Computed values

formula, theory, remark, "formation energy (against Mo(s), CH4(g) and H2(g)) [eV]"
Mo(CH₂CHCHCH)_ads on molybdenum (110), optB88-vdW//rev-vdW-DF2, the same calculation in rev-vdW-DF2 missed its lab check, 3.40